First-principles data

Q: What does r2SCAN give for AlBaH$_{5}$ in No. 33?
A: The volume is 12 Å³ per atom.